DFT results

| crystal | symmetry | system | theory | remark | surface energy [J/m²] |
|---|---|---|---|---|---|
| Pt3Si | Pnma, no. 62 | (100) slab, 5.5 Å thick | GGA-PBEsol | - | 1.96 |
| RuFeSi | Cmcm, no. 63 | (100) slab, 3.8 Å thick | DFT-LDA | doubtful: it includes the strain energy of another functional's geometry | 2.62 |
| Au2SbTe | R-3m | (11-20) surface, 4.0 Å film | r²SCAN | - | 0.60 |
| KBaHgSb | F-43m, no. 216 | (110) slab, 14.4 Å thick | TM | doubtful: it includes the strain energy of another functional's geometry | 0.44 |
| Sc2GeTe | R3m, no. 160 | (11-20) slab, 9.9 Å thick | MS-B86bl | doubtful: it includes the strain energy of another functional's geometry | 1.08 |
| CaCu2Al | R-3m | (11-20) surface, 12.6 Å film | HSE | doubtful: it includes the strain energy of another functional's geometry | 1.23 |
| Mg3Ga2Al | Ibam | (010) surface, 21.3 Å film | PET-OMat-S (machine-learned potential) | - | 0.56 |
| YRhGa | Pnma, no. 62 | (010) slab, 8.5 Å thick | r²SCAN | - | 1.47 |
| CaTiN2 | Pmmn, no. 59 | (100) slab, 7.2 Å thick | r²SCAN+rVV10 | - | 1.49 |
| CaRuGa2 | Pnma, no. 62 | (001) slab, 8.8 Å thick | GGA-PBEsol | - | 1.35 |
| PbFCl-type BaFI | - | (100) slab, 4.6 Å thick | GGA-PBEsol | - | 0.24 |
| Pt4Ag | I4/m, no. 87 | (101) slab, 9.9 Å thick | HISS+SOC | doubtful: it includes the strain energy of another functional's geometry | 2.06 |
| TiNi2Si3 | I4/mmm, no. 139 | (101) slab, 7.3 Å thick | PET-OMat-S (machine-learned potential) | - | 1.76 |
| Ba2Zn2PAsO | Cm, no. 8 | (010) slab, 10.1 Å thick | GAM | doubtful: it includes the strain energy of another functional's geometry | 0.62 |
| MoRuAl4 | Cmmm, no. 65 | (100) slab, 4.5 Å thick | r²SCAN | - | 1.78 |
| Ga8Al3 | C2/m | (100) surface, 12.8 Å film | TM | doubtful: it includes the strain energy of another functional's geometry | 0.96 |
| NiCuTe | F-43m, no. 216 | (110) slab, 10.2 Å thick | r²SCAN | doubtful: it includes the strain energy of another functional's geometry | 0.75 |
| Sc3PdNi2 | P4/mmm, no. 123 | (101) slab, 12.0 Å thick | GGA-PBEsol | - | 1.90 |
| Ca2W2N5 | C2/m, no. 12 | (001) slab, 17.1 Å thick | r²SCAN | - | 0.80 |
| Sc2N | P63mc, no. 186 | (11-20) slab, 4.8 Å thick | r²SCAN | doubtful: the cells may differ in a second way, such as a distortion that only some of them made, so their differences needn't come from the stated change | 1.80 |
| ZrAuGa | P-6m2, no. 187 | (11-20) slab, 4.3 Å thick | PET-MAD-S 1.6 (machine-learned potential) | - | 1.53 |
| LaYSeS | R3m | (11-20) surface, 4.0 Å film | PET-OMat-S (machine-learned potential) | - | 0.88 |
| GaB2P2Sb | P3m1, no. 156 | (11-20) slab, 5.4 Å thick | HSEsol | doubtful: it includes the strain energy of another functional's geometry | 1.11 |
| Ni2CuAl3 | P4/mmm | (110) surface, 4.1 Å film | DFT-LDA | doubtful: it includes the strain energy of another functional's geometry | 1.80 |